Q: What does r²SCAN give for Ga1 La1 O6 Po1 (P-31c)?
A: The enthalpy of formation is -1.98 eV atom⁻¹.

Task: estimate the HSE result for C20H10O4 (P-1).
Answer: calculated band gap 2.66 eV

Task: estimate the r²SCAN result for Cu$_{3}$Au$_{3}$Ga intermetallic (P6$_{3}$/m).
Answer: calculated band gap 0.00 eV

Task: estimate the HSE result for O10 P2 Pb1 V2 (P2$_{1}$/c).
Answer: maximum absolute local magnetic moment on V (atomic-sphere integration) 0.72 Bohr magnetons